Calculated properties

With HSE06 with spin–orbit coupling, we obtain for IrBi2 [P21/c] an intrinsic carrier concentration at 300 K of 1.6e+18 per cm³, an intrinsic carrier concentration at 600 K of 1.1e+19 per cm³ and an intrinsic carrier concentration at 900 K of 4e+19 per cm³.